DFT results

Cu7Ni [Fm-3m], neutral nickel-on-copper antisite defect (next to 12 Cu), 32-atom cell | DFT-PBEsol | density of states within about 0.4 eV of the Fermi level: 0.401 states/eV per atom
rock-salt InAs [Fm-3m] | vdW-DF-C09 (remark: doubtful) | density of states within about 0.4 eV of the Fermi level: 0.518 states/eV per atom
1T-TiSe2, neutral interstitial copper, under -3.6% of biaxial strain in the (0001) plane, 27-atom cell | GFN1-xTB (tight binding) (remark: doubtful: it relaxed to a cell whose proportions differ from the given one's by over 8%) | density of states within about 0.4 eV of the Fermi level: 0.851 states/eV per atom
PbCdTe2 [R-3m], neutral lead-on-cadmium antisite defect, 28-atom cell | AM05 (remark: doubtful) | density of states within about 0.4 eV of the Fermi level: 0.123 states/eV per atom
PtPdNi2Si3Ge [Pm] | DFT-PBEsol | density of states within about 0.4 eV of the Fermi level: 0.309 states/eV per atom | energy of mixing from PtPdNi2Ge4 and PtPdNi2Si4 in the Pm structure: 1.996 meV/atom
RhAl [R-3m] | SCAN (remark: doubtful) | density of states within about 0.4 eV of the Fermi level: 0.271 states/eV per atom
NbW3S2Se6 [P3m1] | GFN1-xTB (tight binding) | density of states within about 0.4 eV of the Fermi level: 0.363 states/eV per atom
Sr2ZrRuO6 [I4/m] | DFT-PBEsol | density of states within about 0.4 eV of the Fermi level: 0.290 states/eV per atom | spin polarisation near the Fermi level: -68.98 % | largest spin moment on one atom: 1.062 μB